First-principles data

- amorphous InGaZnO_x (In/Ga/Zn molar ratio 3/2/1), O atom (bonded to 3 In and 1 Ga; 3.59 Å from the defect) at interstitial H (charge -1; as H on metal; nearest metals In at 1.8 Å, Ga at 2.4 Å, Ga at 2.9 Å, In at 2.9 Å and Zn at 3.0 Å): HSE06 on r2SCAN geometries (remark: such values missed their lab check; a learned potential made the glass; usually not the lowest form at this charge) ¹⁷O QCC (C_Q) 2.80 MHz